First-principles data

HSEsol predicts that the CuNi2(001) surface (C2/c) (8.1 Å film) (remark: doubtful: the cells may be in different spin or electronic states, so their differences needn't come from the stated change) has a density of states within about 0.2 eV of the Fermi energy of 0.224 states/eV per atom, a near-E_F spin polarization of 16.26 % and a largest atomic spin magnetic moment of 0.970 Bohr magnetons.